First-principles data

band alignment in G0W0 (on r2SCAN's bands) predicts that a (100)-oriented surface of tin oxide (Sn3O4) (P2_1/c, No. 14) has an ionisation potential of the most stable crystal face from one-shot GW of 6.20 eV and a G0W0 electron affinity of 3.14 eV.

r²SCAN gives intermetallic CoIr3Ga2Al2 (Pn-3m, No. 224) a bulk elastic modulus of 229 GPa.